Simulation summary

Calculations on the (101) surface plane of Ta5RhPt4 [P4/mmm] (film thickness 5.5 Å) with DFT-r2SCAN yield a mean distance to the nearest neighbour of 2.664 Å, a distance between the film's outermost nuclei of 4.697 Å and a shortest distance between two atoms of 2.522 Å.

Calculations on the (100) surface plane of TaIrO4 [C2/m] (film thickness 11.9 Å) with DFT-HSE06 yield a mean distance to the nearest neighbour of 1.930 Å, a distance between the film's outermost nuclei of 10.70 Å and a shortest distance between two atoms of 1.780 Å.